- GeSi5 (Pmma): r2SCAN meta-GGA optical dielectric constant calculated with r2SCAN 12.14
- spinel CuAl5S8: r2SCAN meta-GGA optical dielectric constant calculated with r2SCAN 6.12